At the r2SCAN level, the (001) surface of Gd2Mo3O12 [P-421m] (ending in O over Mo, from the bulk band edges) shows an electron affinity χ of 5.11 eV.
At the HSE06 level, the (-113) surface of Ba4ZrN4 [P-1] (ending in N (out of Ba2ZrN2) over Ba (out of BaN), N (out of BaN), Ba2ZrN (out of Ba2ZrN2) and BaN, from the bulk band edges) shows an electron affinity χ of 0.83 eV.
According to HSE06, a (010) slab of strontium thioaluminate (SrAl2S4) [#70] (outermost layer S, subsurface Al, from the bulk band edges) has an electron affinity χ of 2.89 eV.
According to r2SCAN, a (10-1) slab of CuBS2 [#4] (outermost layer Cu, subsurface S, from the bulk band edges) has an electron affinity χ of 4.26 eV.
At the HSE06 level, the (100) surface of Mg3Fe2O7 [Cmc21] (ending in O over Mg, from the bulk band edges) shows an electron affinity χ of 4.43 eV.
According to r2SCAN, a (010) slab of TaLi5O5 [#12] (outermost layer TaLi5O5, subsurface TaLi5O5, from the bulk band edges) has an electron affinity χ of 1.47 eV.
At the HSE06 level, a (21-2) slab of AsS2 [#4] (outermost layer 2 S, subsurface half a layer of As4S6, S, AsS (out of AsS2) and AsS, from the bulk band edges) shows an electron affinity χ of 4.02 eV.
At the HSE06 level, a (010) slab of MgLi2Br4 [#65] (outermost layer Br, subsurface 2 Li, from the bulk band edges) shows an electron affinity χ of 1.91 eV.